hybrid DFT (HSE06) run on Ba2FeBiO6 in Fm-3m, no. 225 (remark: not the ground state) finished: DOS within ~0.2 eV of E_F = 0.105 states/eV per atom, electron spin polarization in an energy window around E_F = 59.25 %, maximum atom-resolved spin moment = 3.288 Bohr magnetons
HSE12 run on Ti2NbCN2 in I4/mmm, no. 139, (110) face, 8.6 Å film finished: DOS within ~0.2 eV of E_F = 0.284 states/eV per atom
optB86b-vdW run on Th2Al2C3 in Pnnm, no. 58, (010) face, 17.3 Å film finished: DOS within ~0.2 eV of E_F = 0.251 states/eV per atom
DFT (r2SCAN) run on FeIr4Rh3 in C2/m, no. 12, (010) face, 6.7 Å film finished: DOS within ~0.2 eV of E_F = 1.210 states/eV per atom, electron spin polarization in an energy window around E_F = 5.72 %, maximum atom-resolved spin moment = 3.420 Bohr magnetons